First-principles data

Pb3SnTe4 (space group Cmmm, no. 65)
functional: r2SCAN+rVV10
net magnetic moment μ: 0.00 μ_B/atom

YMgSn (space group I4/mmm, no. 139)
functional: r²SCAN
net magnetic moment μ: 0.00 μ_B/atom

BaSrZn (space group P4/nmm, no. 129)
functional: rev-vdW-DF2
net magnetic moment μ: 0.00 μ_B/atom

Ni2B (dinickel boride) (space group I4/mcm, no. 140)
functional: r2SCAN+rVV10
net magnetic moment μ: 0.00 μ_B/atom

MgHfN2 (space group R-3m, no. 166)
functional: r2SCAN+rVV10
net magnetic moment μ: 0.00 μ_B/atom

ScCuCd2 (space group I4/mmm, no. 139)
functional: r²SCAN
net magnetic moment μ: 0.00 μ_B/atom

Ce3Ga (space group Pm-3m, no. 221)
functional: r²SCAN
net magnetic moment μ: 0.99 μ_B/atom

Ga5N3S3 (space group Pmm2, no. 25)
functional: r2SCAN+rVV10
net magnetic moment μ: 0.00 μ_B/atom

Cu3Ga3SiTe8 (space group P-4, no. 81)
functional: HSE06
net magnetic moment μ: 0.00 μ_B/atom

RhB (rhodium monoboride) (space group P-6m2, no. 187)
functional: r²SCAN
net magnetic moment μ: 0.00 μ_B/atom

Sc6ReO12 (space group R-3)
functional: r2SCANh
remark: the magnetic order is undecided
net magnetic moment μ: 0.00 μ_B/atom

Y3RuO7 (space group C2221)
functional: r²SCAN
net magnetic moment μ: 0.00 μ_B/atom